DFT results

Formula	Space group	Case	Functional	Remark	Formation energy [eV per atom]	expt.
Li₂TmNiO₄	P3₁21, No. 152	-	PBE+U	-	-2.26	-
WNbS₃Se	P3m1, No. 156	-	GGA-PBE	doubtful: it includes the strain energy of another functional's geometry	-0.87	-
GaB₂P₃	P3m1, No. 156	-	GGA-PBE	-	-0.18	-
Mg₄H₇F	Amm2, No. 38	-	GGA-PBEsol	-	-0.62	-
Cr₃Co₃Ir₂	P-6m2, No. 187	-	GGA-PBEsol	doubtful: it includes the strain energy of another functional's geometry	-0.08	-
ordered Ta₀.₅Nb₀.₅W	F-43m, No. 216	-	r²SCAN	-	-0.07	-
Rb₂AgCrF₆	Fm-3m, No. 225	-	PBE+U	-	-2.75	-
ordered GaSe₀.₅S₀.₅	-	nanosheet	GGA-PBEsol	-	-0.60	-
ordered Mo₀.₇₅W₀.₂₅S₂	Imm2, No. 44	-	PET-OMat-S+D3(BJ) (machine-learned potential)	-	-1.00	-
Ge₂PbC₃	P3m1, No. 156	-	r²SCAN+D3(BJ)	-	0.91	-
ZrTa₃Si₄	Pmm2, No. 25	-	LDA	doubtful: it includes the strain energy of another functional's geometry	-0.37	-
HfSn₃O₈	Amm2, No. 38	-	SevenNet-l3i5 (machine-learned potential)	-	-1.99	-
AlB₃P₄	C2/m, No. 12	-	rVV10	-	-0.01	-
MnS₂	Fd-3m, No. 227	FM	GGA-PBEsol	-	-0.59	MnS2 (hauerite, Pa-3): formation enthalpy = -223.8 kJ/mol (298 K)
CuAlSn	I4mm, No. 107	-	GGA-PBEsol	-	0.06	-
MgZn5S3Se3	P3m1	-	revPBE	doubtful: it includes the strain energy of another functional's geometry	-0.81	-